DFT results

* pristine Mo(110) compared to a-SiO2 with a surface OH density of 4.1 per nm², initial uptake of Mo(CO)6 after the inhibitor trimethoxy(phenyl)silane (100 Pa; a full layer wherever it stays), under 10 Pa of precursor: transition-state theory on r2SCAN+rVV10 (no better than guessing on published processes) (remark: this method missed its lab check on sticking probabilities; first steps on ideal surfaces, not a film's selectivity; one patch of a glass that a learned potential made; the slab has a lower form; this approach missed its lab check on selectivity; uptake on Mo(110) is rough) log10 of the ratio of the uptake rate on Mo(110) to that on SiO2 at 150 °C 9.9, log10 of the ratio of the uptake rate on Mo(110) to that on SiO2 at 250 °C 8.8, log10 of the ratio of the uptake rate on Mo(110) to that on SiO2 at 350 °C 8.1